α-aluminum oxide, Si_Al-La_Al, charge 0, spin 1/2, about C1 symmetry, nucleus: O with 1 Si at 1.72 Å and 3 Al at 1.92 to 2.09 Å, 1.72 Å from the atom with the most spin | HSE06 (remark: this charge is never the stable one) | Fermi contact hyperfine coupling a_iso of ¹⁷O -65.0 MHz | anisotropic ¹⁷O hyperfine coupling constant b (A∥ = a + 2b) -6.70 MHz | site spin magnetisation (Voronoi-cell integration) 0.041 electrons | local s-channel spin population (PAW-sphere projection) 0.007 electrons | atomic p spin population ρ_p (PAW sphere) 0.027 electrons
aqueous cleavage of the Si-O bond of Si(OH)3-OC(O)CH3 (a cluster model of deposited SiO2) by water, microsolvated by 3 additional waters, in pure water, associative channel | ωB97M-V/C-PCM//B3LYP-D4 (remark: this method missed its lab check; no saddle was found, so a constrained structure stands in for it) | G(TS2) − G(separated reactants) for Si–O bond breaking with H transfer at 25 °C 53.6 kJ mol⁻¹